{"compound": "reaction Ti(N(CH3)2)2NCl* → Ti(N(CH3)2)2N* + Cl* on N/Ti-terminated TiN(100)", "method": "RPBE//rev-vdW-DF2", "remark": "this method puts whole depositions too far uphill", "reaction energy (each species adsorbed separately) [eV]": 0.18}
{"compound": "OH on Mo(110) with preadsorbed ethylbenzene (1.7 molecules/nm²)", "system": "1.75 nm² cell, PhEt: ethylbenzene", "method": "rev-vdW-DF2", "remark": "this method missed its lab check on clean surfaces; the search may have missed a lower arrangement of the layer", "formation energy (against H2O(g) and H2(g)) [eV]": -1.23}
{"compound": "an adatom of Ti on free-standing monolayer InSe", "method": "dielectric-dependent range-separated hybrid r²SCAN", "remark": "such values missed their lab check", "transition level above valence band (+2/+1) [eV]": 1.06, "transition level below conduction band (+2/+1) [eV]": 2.12, "transition level relative to the vacuum level (+2/+1) [eV]": -5.88, "transition level above valence band (+1/0) [eV]": 1.91, "transition level below conduction band (+1/0) [eV]": 1.27, "transition level relative to the vacuum level (+1/0) [eV]": -5.03}
{"compound": "Ni2Ga", "space_group": "P63/mmc", "system": "r2SCAN structure", "method": "HSE06", "remark": "the lattice has imaginary phonons at 295 K in one or more functionals", "product ρλ of resistivity and mean free path (constant mean free path, along a) [×10⁻¹⁶ Ω m²]": 9.40, "product ρλ of resistivity and mean free path (constant mean free path, along c) [×10⁻¹⁶ Ω m²]": 24.7, "product ρλ of resistivity and mean free path (constant mean free path, from the conductivity's mean over directions) [×10⁻¹⁶ Ω m²]": 11.8}
{"compound": "bixbyite In2O3", "space_group": "Ia-3", "system": "interstitial Cu diffusion, path: the lowest for long-range travel, charge +2", "method": "r²SCAN", "remark": "a rival form or path lies close; the supercell may bias an open shell's anisotropy; not checked against measurements", "lowest principal value of the saddle's elastic dipole less the ground state's orientation average (positive if it expands the crystal) [eV]": 3.4, "middle principal value of the saddle's elastic dipole less the ground state's orientation average (positive if it expands the crystal) [eV]": 4.6, "highest principal value of the saddle's elastic dipole less the ground state's orientation average (positive if it expands the crystal) [eV]": 7.5}
{"compound": "NH2/H-terminated AlN(10-10) (one NH2 on each surface Al, one H on each surface N)", "system": "band of the Al-N stretch of NH2 bonded to Al and Hf (one mode per cell) at the reacting site after the step N-H* + Hf(NEtMe)4 → N-Hf(NEtMe)3* + HNEtMe, cell area 0.9 nm²", "method": "PBEsol", "remark": "not checked against measurements; the product may have lower forms; rough, from few k-points", "infrared intensity (per cell, summed over both in-plane directions) [km/mol]": 0.6}
{"compound": "amorphous In-Ga-Zn-O (In:Ga:Zn = 2:1:3)", "system": "Zn atom (bonded to 4 O; 3.41 Å from the defect) at an O vacancy holding one H (charge -1; as H on metal; the missing O was bonded to 2 In and 1 Zn; nearest metals Zn at 1.8 Å, In at 2.1 Å, In at 2.3 Å, In at 3.3 Å and In at 3.4 Å)", "method": "r²SCAN", "remark": "such values missed their lab check; a learned potential made the glass; metals trap two of the electrons, and in HSE06 such forms are almost never as stable as charge +1; includes a lasting rearrangement of the glass", "quadrupole coupling C_Q of ⁶⁷Zn [MHz]": 20.8, "field-gradient asymmetry η": 0.70}
{"compound": "gas-phase reaction Sb(OtBu)3 → Sb(OtBu)2 + OtBu", "method": "a collision-limit estimate on PBE0-D3(BJ)", "remark": "not checked against measurements", "log10 of an upper bound on the high-pressure rate constant in s⁻¹ (200 °C)": -13.1, "log10 of an upper bound on the high-pressure rate constant in s⁻¹ (300 °C)": -7.1, "log10 of an upper bound on the high-pressure rate constant in s⁻¹ (400 °C)": -3.0}